Computed values

| formula | space group | method | result |
|---|---|---|---|
| Sc4S3 | Cmmm | r2SCAN | London magnetic penetration depth of the defect-free crystal (r2SCAN plus any SOC correction) 79 nm; coherence length ξ of the defect-free superconductor from r2SCAN, with any correction for spin-orbit interaction 2585 nm; electron–phonon coupling constant times mean square phonon energy (r2SCAN, including any spin–orbit correction) 220 meV²; logarithmic average phonon frequency ω_log 20.9 meV |
| scandium zirconium nitride (Sc₃Zr₂N₄) | R3̄m | r2SCAN | London magnetic penetration depth of the defect-free crystal (r2SCAN plus any SOC correction) 66 nm; coherence length ξ of the defect-free superconductor from r2SCAN, with any correction for spin-orbit interaction 870 nm; electron–phonon coupling constant times mean square phonon energy (r2SCAN, including any spin–orbit correction) 669 meV²; ω_log (r2SCAN, with any SOC correction) 34.6 meV |